Calculated properties

At the r2SCAN with semicore states level, an In atom (bonded to 4 O at 2.06 to 2.10 Å) in glassy InGaZnO4 (defect-free, quenched sample 7) (remark: such values missed their lab check, which had only other elements; a learned potential made the glass; the sign means little, as η is near 1) shows a ¹¹⁵In nuclear quadrupole coupling constant (C_Q) of -199 MHz.